Computed values

| Compound | Theory | Remark | Result |
|---|---|---|---|
| MgAl2O4(110) (Fd-3m)/Ca3WO6(10-1) (P21/c) interface | r2SCAN+rVV10 with HSE06 band edges | - | valence band lineup (MgAl2O4 measured from Ca3WO6) 0.161 eV; conduction band lineup (MgAl2O4 measured from Ca3WO6) 2.81 eV |
| 4H SiC(10-10) on Pmc21 AlGaN2(010) [wurtzite (10-10)] | r2SCAN+rVV10 with HSE06 band edges | - | valence band lineup (SiC measured from AlGaN2) 1.03 eV; conduction band lineup (SiC measured from AlGaN2) -0.220 eV |
| MgTe(11-20) (P63mc)/Sr3P2O8(01-12) (R-3m) interface | r2SCAN+rVV10 with HSE06 band edges | - | valence band lineup (MgTe measured from Sr3P2O8) 2.41 eV; conduction band lineup (MgTe measured from Sr3P2O8) -2.01 eV |
| Ge4As2Te7(0001) (R-3m)/Rb2O(111) (Fm-3m) interface | r2SCAN+rVV10 with HSE06 band edges | - | valence band lineup (Ge4As2Te7 measured from Rb2O) 0.299 eV |
| KLaO2(0001) (R-3m)/Ca2Pt3O8(0001) (R-3m) interface | r2SCAN+rVV10 with HSE06 band edges | - | valence band lineup (KLaO2 measured from Ca2Pt3O8) 0.154 eV; conduction band lineup (KLaO2 measured from Ca2Pt3O8) 2.32 eV |
| P4/nmm LaCuOS(102) on Pnma MoO3(100) | r2SCAN+rVV10 with HSE06 band edges | - | valence band lineup (LaCuOS measured from MoO3) 2.60 eV; conduction band lineup (LaCuOS measured from MoO3) 2.25 eV |
| F-43m AlP(111)B on Fm-3m Na2O(111), fit 3 | r2SCAN+rVV10 with HSE06 band edges | - | valence band lineup (AlP measured from Na2O) 0.277 eV; conduction band lineup (AlP measured from Na2O) -1.05 eV |
| Fm-3m LiBr(110) on P-6m2 InSe(0001) | r2SCAN+rVV10 with HSE06 band edges | - | valence band lineup (LiBr measured from InSe) -1.57 eV; conduction band lineup (LiBr measured from InSe) 3.46 eV |
| BaTiO3(11-20) (R3m)/BaTe2(112) (I4/mcm) interface, fit 2 | r2SCAN+rVV10 with HSE06 band edges | - | valence band lineup (BaTiO3 measured from BaTe2) -3.16 eV; conduction band lineup (BaTiO3 measured from BaTe2) -0.575 eV |
| Fm-3m HgF2(111) on P63/mmc MoTe2(0001) | r2SCAN+rVV10 with HSE06 band edges | - | valence band lineup (HgF2 measured from MoTe2) -2.16 eV; conduction band lineup (HgF2 measured from MoTe2) -0.885 eV |
| SrZn2As2(0001) (P-3m1)/ZrO2(100) (Pca21) interface | r2SCAN+rVV10 with HSE06 band edges | - | valence band lineup (SrZn2As2 measured from ZrO2) 4.34 eV; conduction band lineup (SrZn2As2 measured from ZrO2) -0.0768 eV |
| P-3m1 HfS2(0001) on R-3 BaSnF6(11-20) | r2SCAN+rVV10 with HSE06 band edges | - | valence band lineup (HfS2 measured from BaSnF6) 4.11 eV; conduction band lineup (HfS2 measured from BaSnF6) -1.80 eV |
| Ca2Si(001) (Pnma)/TbN(100) (Fm-3m) interface | r2SCAN+rVV10 with HSE06 band edges | 4f levels left out | valence band lineup (Ca2Si measured from TbN) 0.722 eV; conduction band lineup (Ca2Si measured from TbN) 0.669 eV |
| RbSmSe2(10-14) (R-3m)/ZnTe(110) (F-43m) interface | r2SCAN+rVV10 with HSE06 band edges | 4f levels left out | valence band lineup (RbSmSe2 measured from ZnTe) -0.470 eV; conduction band lineup (RbSmSe2 measured from ZnTe) 0.00763 eV |
| Fm-3m NiO(100) on Fdd2 Sr3P4(110) | r2SCAN+rVV10 with HSE06 band edges | - | valence band lineup (NiO measured from Sr3P4) -1.53 eV; conduction band lineup (NiO measured from Sr3P4) 1.60 eV |
| CuInS2(110) (I-42d)/BeTe(110) (F-43m) interface | r2SCAN+rVV10 with HSE06 band edges | - | valence band lineup (CuInS2 measured from BeTe) -0.423 eV; conduction band lineup (CuInS2 measured from BeTe) -1.62 eV |